When OsPd6Pt9P2 (space group C2/m) is calculated with r2SCAN meta-GGA, the calculated density is 16.42 g/cc, the E_coh is 5.21 eV atom⁻¹ and the total DOS at the Fermi energy is 0.765 per eV per atom.
We ran r²SCAN+rVV10 on Na2Ba(O2)2 (space group C2/m) and found that its calculated density is 4.06 g/cc, its energy relative to the most stable decomposition products is 30 meV atom⁻¹ and its E_coh is 3.87 eV atom⁻¹.
When ordered Ga0.5Al0.5N (space group #33) is calculated with r2SCAN meta-GGA, the calculated density is 4.76 g/cc, the energy relative to the most stable decomposition products is 2 meV atom⁻¹ and the E_coh is 5.14 eV atom⁻¹.
We ran r²SCAN+rVV10 on YZnSbTe (space group #160) and found that its calculated density is 5.47 g/cc, its energy relative to the most stable decomposition products is 277 meV atom⁻¹ and its E_coh is 3.54 eV atom⁻¹.
We ran r²SCAN+rVV10 on PdHfS4 (space group #164) and found that its calculated density is 5.56 g/cc, its energy relative to the most stable decomposition products is 70 meV atom⁻¹ and its E_coh is 4.92 eV atom⁻¹.
We ran r2SCAN meta-GGA on rhombohedral double perovskite Ba2BiSbO6 and found that its calculated density is 7.41 g/cc, its energy relative to the most stable decomposition products is -42 meV atom⁻¹ and its E_coh is 4.83 eV atom⁻¹.
When inverse perovskite Sc3InN is calculated with r2SCAN meta-GGA, the calculated density is 4.96 g/cc, the energy relative to the most stable decomposition products is -111 meV atom⁻¹, the E_coh is 5.12 eV atom⁻¹ and the total DOS at the Fermi energy is 0.47 per eV per atom.
When Ca3Pd3H2 (space group #123) is calculated with r2SCAN meta-GGA, the calculated density is 5.46 g/cc, the E_coh is 3.54 eV atom⁻¹ and the total DOS at the Fermi energy is 0.278 per eV per atom.
We ran r2SCAN meta-GGA on HgBe3Te4 (space group #121) and found that its calculated density is 6.04 g/cc, its energy relative to the most stable decomposition products is 35 meV atom⁻¹ and its E_coh is 2.98 eV atom⁻¹.
We ran r2SCAN meta-GGA on Mg3CdTa2O9 (space group #158) and found that its calculated density is 6.80 g/cc, its energy relative to the most stable decomposition products is 17 meV atom⁻¹ and its E_coh is 6.03 eV atom⁻¹.
We ran r2SCAN meta-GGA on PbHfO3 (space group Imma) (no spin) and found that its calculated density is 10.35 g/cc and its E_coh is 6.29 eV atom⁻¹.
When CaY2SnC (space group P4/mmm) is calculated with r2SCAN meta-GGA, the calculated density is 4.87 g/cc, the energy relative to the most stable decomposition products is 11 meV atom⁻¹ and the total DOS at the Fermi energy is 0.09 per eV per atom.